First-principles data

crystal	system	theory	remark	result
β-Si3N4(0001) with 6.0 NH2/nm² and 6.0 NH/nm²	band of the rock of NH2 bonded to Hf (one mode per cell) at the reacting site before the step N-HfCl(NH2)2* + NH3 → N-Hf(NH2)3* + HCl (earlier: HfCl4 binds at N-H and loses Cl as HCl, then NH3 replaces the grafted group's Cl with NH2, releasing HCl (twice)), 1.5 nm² surface cell	GGA-PBEsol	such values missed their lab check in r2SCAN+rVV10; less sure, as it couples to atoms that were held	harmonic wavenumber 631 cm-1
hydrogen-covered (100) face of Si0.5Ge0.5 (2×1 phase, one H bound to each dimer atom)	band of the rock of CH2 bonded to C and N (mixed with the rock of CH3 bonded to C; 2 modes per cell) at the reacting site after the step Si-H* + Hf(NEtMe)4 → Si-Hf(NEtMe)3* + HNEtMe, 1.2 nm² surface cell	GGA-PBEsol	one random arrangement of the alloy; the product may have lower forms	harmonic wavenumber (intensity-weighted mean) 764 cm-1
α-cristobalite SiO2(101) with 4.9 single silanols per nm²	band of the umbrella of CH3 bonded to Al (2 modes per cell) at the reacting site after the step O-SiMe3* + AlMe3 → O-AlMe2* + SiMe4 (earlier: SiMe3(NMe2) binds at O-H and loses NMe2 as HNMe2), 1.6 nm² cell	GGA-PBEsol	such values missed their lab check in r2SCAN+rVV10; the product may have lower forms	harmonic wavenumber (intensity-weighted mean) 1153 cm-1
bare Ru(0001)	band of the rock of CH3 bonded to three Ru (2 modes per cell) at the reacting site before the step Me* → CH2* + H* (earlier: Me is adsorbed alone), 1.0 nm² cell	rev-vdW-DF2	such values missed their lab check in r2SCAN+rVV10	harmonic wavenumber (intensity-weighted mean) 446 cm-1